[r2SCAN+rVV10 with HSE06 band edges] zincblende AsIn (space group F-43m), H_i defect (remark: this method missed its lab check): highest stable charge state = 1 e, lowest charge state that is stable = 0.00 e
[HSE06] HfO2 (space group Pca21), Cr on Hf's site (remark: a charge may not be stable; this method missed its lab check): highest stable charge state = 2 e
[HSE06] alpha-quartz O2Si (space group P3_221), Cu_i defect (remark: a lower state may be missing; this method missed its lab check): highest stable charge state = 2 e, lowest charge state that is stable = -1 e
[r2SCAN+rVV10 with HSE06 band edges] 2H-MoTe2 (space group P63/mmc), Zr on Mo's site (remark: a further charge may be stable): highest stable charge state = 0.00 e, lowest charge state that is stable = -2 e
[DD-RSH-CAM] zinc-blende InP (space group F-43m), As on In's site: highest stable charge state = 2 e, lowest charge state that is stable = 0.00 e
[DD-RSH-CAM] ζ-Nb2O5, W_Nb defect (remark: a lower state may be missing; a further charge may be stable): highest stable charge state = 1 e, lowest charge state that is stable = -1 e
[HSE06] zinc-blende AlP (space group F-43m), interstitial Ti (remark: a lower state may be missing; a charge may not be stable; a further charge may be stable; this method missed its lab check): highest stable charge state = 3 e
[r2SCAN with HSE06 band edges] tetragonal BaO3Ti, Nb_Ti defect (remark: the perfect host is probably unstable at 0 K; a further charge may be stable; this method missed its lab check): highest stable charge state = 1 e, lowest charge state that is stable = 0.00 e
[DD-RSH-CAM] cubic O3Y2 (space group Ia-3), Zr_Y defect, Wyckoff 8a site, 6-fold coordinated by O, mean neighbour distance 2.28 Å (remark: a lower state may be missing; a further charge may be stable; this method missed its lab check): highest stable charge state = 1 e
[r2SCAN with HSE06 band edges] beta-Si3N4 (space group P63/m), Re on Si's site: highest stable charge state = 2 e, lowest charge state that is stable = -4 e
[dielectric-dependent range-separated hybrid r2SCAN] Sn-site Bi in free-standing 1T-SnSe2 single layer: most positive stable charge state = 1 e, stable charge state, min. = -1 e
[DD-RSH-CAM] ordered In0.75Al0.25As (space group P-43m), Ge_As defect, alloy with ordered site occupancies (remark: this method missed its lab check): highest stable charge state = 0.00 e, lowest charge state that is stable = -1 e
[DD-RSH-CAM] bixbyite In2O3 (space group Ia-3), As_O defect (remark: a further charge may be stable; this method missed its lab check): highest stable charge state = 5 e, lowest charge state that is stable = 0.00 e
[HSE06] m-O2Zr, Ar_i defect (remark: the carriers may be the host's own; a lower state may be missing; this method missed its lab check): highest stable charge state = 2 e, lowest charge state that is stable = -1 e
[HSE06] AlSb (space group F-43m), Na_Al defect (remark: a further charge may be stable): highest stable charge state = 0.00 e, lowest charge state that is stable = -2 e
[r2SCAN with HSE06 band edges] diamond-cubic Ge (space group Fd-3m), Cr_i defect (remark: a lower state may be missing; a further charge may be stable; this method missed its lab check): highest stable charge state = 1 e, lowest charge state that is stable = 0.00 e